First-principles data

Within rev-vdW-DF2, InBNP (space group P3m1, #156) is found to have a mean atomic volume of 14.9 Å^3/atom.